DFT results

* fluorite-type SiO2 [Fm-3m]: r2SCAN (remark: doubtful: it includes the strain energy of another functional's geometry) energy relative to the P41212 phase 1297 meV atom⁻¹